TaW6 [C2/m], (001) surface, 7.0 Å film; DFT-PBEsol; mean distance to the nearest neighbour: 2.620 Å; distance between the film's outermost nuclei: 5.611 Å; shortest distance between two atoms: 2.590 Å